Computed values

We ran r²SCAN+rVV10 on bis(ethylcyclopentadienyl)ruthenium adsorbed on a full inhibitor layer of (dimethylamino)dimethyl(octyl)silane (bound by SiMe2(nOct)(NMe2) → SiC12H28N* + ½ H2; 1.9 per nm²), less one molecule per cell, on Ru(0001) (clean surface) (1.57 nm² periodic slab model) (remark: the reference layer relaxed to a lower form) and found that its shortest C–Ru distance between the molecule and the surface (C in the molecule, Ru in the surface) is 2.59 Å, its precursor Ru height above the top non-hydrogen atom of the undisturbed layer is -0.8 Å and its net QTAIM (Bader) charge of the adsorbed species is -0.02 e.